Simulation summary

Calculations on Er1 Mo2 Nb1 (space group #10) with PBEsol yield a mean distance between the erbium site and the 14 closest atoms of 3.046 Å.

Calculations on As1 Cr1 P1 (space group #12) (strained +4.5% in shear between [010] and [001]) with PBEsol yield a mean distance to the closest neighbouring atom of 2.337 Å, a minimum first-shell coordination distance d_min of As of 2.438 Å and a longest As–neighbour distance in the first coordination sphere of 2.807 Å.

Calculations on ordered Cd0.25Zn0.75O (space group #156) with PET-OMAD-S (machine-learned potential) yield a compression modulus of 129 GPa.

Calculations on Dy2 O2 Te1 (space group #139) (under biaxial strain of +1.5% in the (001) plane) with PBE yield a relative change in the (001) interplanar spacing of -1.039 %.